[PBE] rhombohedral aluminium carbide, +2% uniaxial strain along [0001]: unit cell dimension a = 3.348 angstrom, unit-cell edge length c = 25.63 angstrom, crystal density = 2.882 g/cm³, mean nearest-neighbor separation = 1.991 angstrom, shortest center-to-vertex distance in the C coordination polyhedron = 1.956 angstrom, maximum first-shell C–neighbour separation r_max = 2.238 angstrom [measured: unstrained Al4C3 (D71, R-3m): density 2.95 g/cm³; unstrained Al4C3 (R-3m): a = 3.33, c = 24.89 Å (X-ray diffraction)]
[PBE] YLaSi2O7 [C2], on the lattice of YLuSi2O7: hole conductivity effective mass (directional harmonic mean) = 1.415 m₀
[LDA] Nb2WMoS8 [Pmm2, no. 25], +1% uniaxial strain along [100]: calculated bandgap energy = 0.00 eV
[GFN1-xTB (tight binding)] γ-Si3N4 [Fd-3m], -0.8% biaxial strain in the (001) plane: strain-induced change in total energy = 1.895 meV per atom, mean biaxial stress (tension positive) = -4.269 GPa